DFT results

C4H5F2NO2 (space group P21/c), under an applied pressure of 1.5 GPa
functional: r2SCAN
calculated bandgap: 6.09 eV

Co5Fe6Ni (space group Immm)
functional: r2SCAN
net magnetization: 2.34 μ_B/atom

Mg3Hg4Se2Te5 (space group R3m), -0.8% uniaxial strain along [0001]
functional: PET-OMat-S (machine-learned potential)
mean atomic volume: 33.5 Å³/atom

As2SeTe2 (space group R-3m)
functional: rVV10
remark: doubtful: the gap is so narrow that the bands may be inverted
CBM effective mass: 0.07 mₑ

In2Si2O7 (indium disilicate) (space group P21/m)
functional: TPSSh
calculated bandgap: 3.51 eV

AlCuNi (space group Imma)
functional: MS-PBEl
DOS near E_F (about ±0.2 eV): 0.481 states/eV per atom

CrTa2Te6 (space group C2/m)
functional: HSE06
net magnetization: 0.48 μ_B/atom

AuTaF6 (space group P42/mcm)
functional: HSE06
remark: doubtful
hole conductivity effective mass (directional harmonic mean): 2.686 mₑ

KLaO2 (space group P63/mmc), on the lattice of KYO2
functional: GW (G0W0@PBE)
calculated smallest direct gap: 4.897 eV

UWN4 (space group P4/mmm)
functional: revTPSS
remark: doubtful: it includes the strain energy of another functional's geometry
formation energy: -0.36 eV/atom

C12H14N4O6Zn (space group P-1), under an applied pressure of 2 GPa
functional: HSE06+D3(BJ)
calculated bandgap: 3.93 eV

Ir2NbNi (space group Cmcm)
functional: MACE-MPA-0 (machine-learned potential)
modulus of rigidity (Hill average): 123.8 GPa
Young's modulus E in the Hill approximation: 327.3 GPa
Hill-averaged Poisson ratio: 0.322
v_L (polycrystal): 5.494 km s⁻¹
polycrystalline shear wave velocity: 2.816 km s⁻¹
Debye characteristic temperature from elastic data: 387.3 K